amorphous SiO2 surface with 4.1 OH groups per nm², those unreacted O-H bonds that were held in place (1 per cell) around the step O-H* + (O)2Hf(NEtMe)2* → (O)3Hf(NEtMe)* + HNEtMe (earlier: Hf(NEtMe)4 binds at O-H and loses NEtMe as HNEtMe, then the grafted group loses NEtMe as HNEtMe to another O-H), supercell cross-section 1.5 nm² by finite-field PBEsol (remark: not checked against measurements; one small patch, and a learned potential made the glass; the product may have lower forms; each bond is taken as a local mode) -> total infrared stretching intensity after the reaction step, polarised perpendicular to the surface 0.0 km/mol
hydroxylated m-HfO2(-111) surface (OH coverage: 2.3 nm⁻² terminal, 2.3 nm⁻² bridging), those unreacted O-H bonds that were held in place (4 per cell) around the step O-MoF5* + H2O → O-MoF4(OH)* + HF (earlier: MoF6 binds at O-H and loses F as HF), supercell cross-section 1.3 nm² by finite-field PBEsol (remark: not checked against measurements; other bonds also changed, which the equation doesn't show; the product may have lower forms; each bond is taken as a local mode) -> total infrared stretching intensity after the reaction step, polarised perpendicular to the surface 48 km/mol
H-terminated Ge(111) (one H per surface Ge atom), those unreacted Ge-H bonds that were held in place (4 per cell) around the step Ge-H* + MoO2Cl2 → Ge-MoO2Cl* + HCl, supercell cross-section 1.2 nm² by finite-field PBEsol (remark: not checked against measurements; the product may have lower forms; each bond is taken as a local mode) -> total infrared stretching intensity after the reaction step, polarised perpendicular to the surface 47 km/mol
hydroxylated α-Al2O3(0001) with a bridging OH density of 15.3 nm⁻², those unreacted O-H bonds that were held in place (17 per cell) around the step O-H* + SiCl4 → O-SiCl3* + HCl, supercell cross-section 1.4 nm² by finite-field PBEsol (remark: not checked against measurements; the product may have lower forms; each bond is taken as a local mode) -> total infrared stretching intensity after the reaction step, polarised perpendicular to the surface 86 km/mol